Calculated properties

At the r²SCAN+rVV10 level, K<sub>2</sub>PbZn (Cmcm) shows an energy of formation of -0.19 eV per atom.
According to DFT (r2SCAN), MnPdGa4 (P4/nbm) has a net moment of 0.00 μB per atom.
According to DFT (r2SCAN), NiO<sub>6</sub>Pt<sub>3</sub> (Cmmm) has a density of 11.03 g/cm³, an energy above competing phases of 13 meV/atom and a cohesive energy of 4.61 eV/atom.
According to DFT (r2SCAN), BaGe<sub>2</sub>PtSb (I4mm) has a net moment of 0.00 μB per atom.
According to r²SCAN+U, Mn<sub>2</sub>O<sub>6</sub>Sn (P4<sub>2</sub>/mnm) has a largest atomic moment of 2.58 μB, a magnetisation of 0.00 T and a lead of parallel spins over the best other order of -22 meV per magnetic atom.
According to DFT-PBE, F<sub>2</sub>MgO<sub>5</sub>P<sub>2</sub> (Fdd2) has a net moment of 0.00 μB per atom.
According to r²SCAN+U, La2NiWO6 (P-1) has a net moment of 0.00 μB per atom.
At the DFT-PBE level, Au<sub>3</sub>La<sub>2</sub>SrTe<sub>3</sub> (P-62m) shows a density of 8.32 g/cm³, a cohesive energy of 3.95 eV/atom and a states at Fermi level of 0.37 per eV per atom.
According to r²SCAN+rVV10, NbS<sub>6</sub>Ta<sub>2</sub> (P-31m) has an exfoliation energy of 23.8 meV/Å².
According to DFT-PBE, Br<sub>2</sub>ORb<sub>4</sub> (I4/mmm) has a density of 3.21 g/cm³, an energy above competing phases of 0 meV/atom and a cohesive energy of 2.70 eV/atom.
According to hybrid DFT (HSE06), LaLuO<sub>3</sub> (C2/m) has an energy of formation of -3.51 eV per atom.
According to DFT (r2SCAN), In<sub>4</sub>Lu (Cmmm) has a net moment of 0.00 μB per atom.
According to hybrid DFT (HSE06), Br<sub>6</sub>HfRa (R-3) has a calculated band gap of 3.95 eV.
At the r²SCAN+U+rVV10 level, Cl<sub>4</sub>I<sub>2</sub>MoTi (C2) shows a density of 3.77 g/cm³ and an energy above competing phases of 40 meV/atom.
According to DFT (r2SCAN), LaNi<sub>2</sub>Sn<sub>2</sub> (I4/mmm) has a density of 7.88 g/cm³, an energy above competing phases of 49 meV/atom, a cohesive energy of 4.48 eV/atom and a states at Fermi level of 0.75 per eV per atom.
At the DFT (r2SCAN) level, BiGaO<sub>3</sub> (R3c) shows an energy of formation of -1.64 eV per atom.